Calculated properties

gas-phase oxidative addition of CH₃CH₂I to the acetylacetonate complex Rh(C₂H₄)₂(acac), yielding the iodine-bearing product Rh(C₂H₄)₂(C₂H₅)(acac)I, acac: acetylacetonate by r2SCAN-D4//ωB97X-D3(BJ) (remark: the same calculation in ωB97M-V missed its lab check on activation energies; backside and radical paths weren't searched) -> ΔH‡(298 K) relative to separated reactants on the singlet surface 112.5 kJ mol⁻¹
single indium vacancy near the interface of fully strained In₀.₅Ga₀.₅As on (001)-oriented InP, 0.8 Å into the InP from interface 1, at a site bonded to 2 As + 2 P by HSE (remark: one site in one model; one charge is only metastable; this method missed its lab check) -> defect transition level (-2/-3) above EV of In₀.₅Ga₀.₅As 0.61 eV, trap depth below the In₀.₅Ga₀.₅As conduction band edge, -2/-3 transition -0.09 eV, defect transition level (-2/-3) above EV of InP 1.07 eV, trap depth below the InP conduction band edge, -2/-3 transition 0.25 eV
cubic elemental silver [Fm3̄m], Si on Ag's site at the coherent twin boundary on (111), relative to its site in the bulk by RPBE on rescaled r2SCAN geometries (VASP) (remark: not checked against measurements) -> site energy at 0.0 Å from the fault center (hexagonal stacking) -0.017 eV, site energy at 2.4 Å from the fault center (cubic stacking) 0.000 eV
a single Au adatom at an A step (with a square microfacet) of Pt(111) by r2SCAN+rVV10 (remark: the slab's magnetism may be an artefact) -> energy change for attachment to the step from the lower terrace, relative to the terrace site -0.831 eV
α-aluminium oxide, interstitial Rh (Rhᵢ), charge +1, spin 1, about S6 symmetry, nucleus: Al with 6 O at 1.83 to 1.98 Å, 3.7 Å from the atom with the most spin, mean of 6 alike by HSE (remark: the isotropic part lacks core polarization) -> smallest-magnitude principal component of A(²⁷Al) 2.40 MHz, intermediate-magnitude principal component of A(²⁷Al) 2.65 MHz, aluminum-27 A-tensor principal value with the largest magnitude 4.20 MHz
Nb₂O₅ (amorphous), reaction Nb-O + NH3 → Nb-NH2 + H-O of one molecule with one Nb-O bond, lowest found in a search over such bonds by r2SCAN+rVV10 (remark: barely checked against measurements; a learned potential made the glass; probably about 0.2 eV too low, to judge by coupled cluster on molecules; the search is unsure in glasses with a metal) -> barrier height ΔE‡ relative to the infinitely separated molecule and glass -0.27 eV
pristine cobalt (0001) substrate, I atom (bonded to C, and to 2 Co of the surface) of intact adsorbed EtI, coverage 1.19 per nm² by RPBE ΔSCF on r2SCAN+rVV10 geometries (remark: not checked against measurements; at best metastable, as a reacted form is lower) -> core-level I 3d5/2 binding-energy shift (relative to I bonded to C in gaseous EtI, after adding the adsorbate-free surface's work function) -1.00 eV
the reaction Al(acac)I2* → Al(acac)I* + I* on Al-terminated NiAl(100), acac: acetylacetonate by harmonic transition-state theory on RPBE//rev-vdW-DF2 (remark: the barrier may be too low, as DFT didn't follow the whole path) -> log10 of the forward rate constant in s⁻¹ at 200 °C 6.5, log10 of the forward rate constant in s⁻¹ at 300 °C 7.4, log10 of the forward rate constant in s⁻¹ at 400 °C 8.0, log10 of the reverse rate constant in s⁻¹ at 300 °C, per site at unit coverages 4.9, log10 γ at 300 °C, γ = reaction probability per gas-surface collision 0.0
H₃O⁺-promoted acid hydrolysis of the B–O bond of the B(OH)₂–OSi(OH)₃ cluster in water (model of borosilicate glass), 6 further explicit waters, etchant at 1 mol/L, associative path by ωB97M-V/SMD//B3LYP-D4 (remark: this method missed its lab check; probably too high, as the hydronium must stay beside the bond) -> Gibbs free energy of activation ΔG‡ at 25 °C for the greatest climb from the reactants or any previously reached minimum 53.0 kJ mol⁻¹, base-10 logarithm of the per-bond Eyring rate in s⁻¹ at 25 °C and an etchant concentration of 1 mol L⁻¹ 3.5, log10 of the bimolecular Eyring rate constant per bond (L mol⁻¹ s⁻¹, 25 °C, dilute limit) 3.5
cyclo[C(CH₂CH₃)(O)CHCCHCH]* + O* → cyclo[C(CH₂CH₃)(O)CHCCCH]* + OH* on Ir(100) by r2SCAN+rVV10//rev-vdW-DF2 (remark: not checked against measurements) -> reaction energy E_rxn, non-interacting separate adsorbates -0.15 eV
pristine tungsten (110) substrate, Zr atom (bonded to 4 Cl, and to 4 W of the surface) of intact adsorbed ZrCl4, coverage 0.88 per nm² by PBEsol ΔSCF on r2SCAN+rVV10 geometries (remark: its lab check passed, but had no case like this; partly dissociated, with a bond stretched by over 18%; its calibration, in a metal, may not carry over; less sure for a transition metal in a compound) -> BE(Zr 3d5/2) relative to the Fermi edge with single-line experimental calibration 179.58 eV
borophosphosilicate glass with three B and two P to 14 Si (modelled as Si28B6P4O75), reaction P-O + HBr → P-Br + H-O of one molecule with one P-O bond, at one 1.56 Å bond picked for a low transition state, with the attacked P bonded to 4 O, and the leaving O to 1 B and 1 P at an angle of 110° to the bond by PBE0-D3(BJ) on r2SCAN+rVV10 geometries (remark: not checked against measurements; the glass is a bond-switching model; other bonds change too; the molecule is no longer intact at the start; includes a lasting rearrangement of the glass) -> reactant complex energy with respect to the isolated molecule and the empty glass -0.37 eV